A (202̄1)-oriented surface of AlSc₃ (P6₃/mmc) was studied in r2SCAN, where its E_surf equals 1.30 J/m².
Within r2SCAN, the (010) surface of YRh4Ge2 (Pnma) is found to have an E_surf of 1.64 J/m².
A (210)-oriented surface of polar orthorhombic O₂Zr was studied in r2SCAN+rVV10, where its E_surf equals 1.69 J/m². In experiments on O2Zr (phase not stated), the mean surface energy is 0.6 J/m².
Within r2SCAN, a (0001)-oriented surface of OTi₁₂Zr₆ (R3̄m) is found to have an E_surf of 1.87 J/m².